We ran DFT-r2SCAN on C$_3$N$_3$Ta$_5$ (C2/m) and found that its surface energy of the most stable facet and termination in the C-rich limit is 1.13 J/m2 and its electron work function of the most easily formed surface with its most stable termination in the carbon-rich limit is 5.27 eV. We ran DFT-r2SCAN on Bi7Ge6SbO24 (R3) and found that its self-trapping energy E$_{ST}$ for electrons is 0.50 eV and its electron polaron level below the CBM is 2.45 eV. We ran DFT-HSE06 on Be$_4$N$_4$Zr (Cmcm) and found that its valence band complexity factor N$_v$*K* from HSE06 is 2.8, its hole mass m$_h$ along the lowest-mass direction with the HSE06 hybrid functional is 1.11 m_e, its HSE06 hole effective mass along the heaviest direction is 1.74 m_e, its minimum vertical separation between the two highest valence bands near the VBM (HSE06) is 0.02 eV, its assured hole Fermi surface complexity factor (HSE06) is 1.0 and its assured hole DOS mass m$_{dh}$ calculated with the HSE06 hybrid functional is 1.11 m_e. We ran the study of doping limits (r²SCAN, against HSE06's band edges) on AgCuSiTe$_4$Zn (I$\bar{4}$) and found that its n-type dopability limit below the conduction-band minimum (CBM) is 0.78 eV and its Fermi-level limit for hole doping, measured upward from the top of the valence band is -0.08 eV. When Al$_{13}$Mo$_5$ (C2/m) is calculated with DFT-r2SCAN, the density is 5.14 g/cc, the energy relative to competing phases is 18 meV/atom, the cohesive energy E$_c$ is 4.51 eV per atom and the Fermi-level density of states is 0.31 per eV per atom. When Be$_3$MgSe$_4$ (Pm) is calculated with r²SCAN+rVV10, the density is 3.97 g/cc and the cohesive energy E$_c$ is 4.03 eV per atom. We ran r²SCAN+rVV10 on Al$_4$Ca$_4$PrTb$_3$Te$_{16}$ (P1) and found that its energy relative to competing phases is 23 meV/atom. We ran DFT-r2SCAN on La2AgPO2 (P3m1) and found that its density is 6.25 g/cc, its energy relative to competing phases is 142 meV/atom and its cohesive energy E$_c$ is 5.64 eV per atom.